{"compound": "an O vacancy with 2 N in place of 2 O beside it near the interface of amorphous Al2O3 on amorphous InGaZnO4", "system": "0.7 Å into the amorphous InGaZnO4 from interface 2", "method": "r2SCAN", "remark": "one site in one model; a metastable level in HSE06; the glass itself may hold the carrier; involves a charge at which two N have bonded as N2 or its anion; the defect moves or rebonds away from this site; includes a wider rearrangement of the stack; the same calculation in HSE06 missed its lab check", "Et − Ev (+2/+1), a-InGaZnO4 [eV]": 0.67}
{"compound": "C substituting for O, with H added, near the a-SiO2/a-InGaZnO4 interface", "system": "at a depth of 2.5 Å in amorphous InGaZnO4 from interface 2", "method": "r2SCAN", "remark": "one site in one model; one charge is only metastable; the glass itself may hold the carrier; includes a wider rearrangement of the stack; an unsure charge correction; the same calculation in HSE06 missed its lab check", "Et − Ev (+3/+2), a-InGaZnO4 [eV]": 2.05}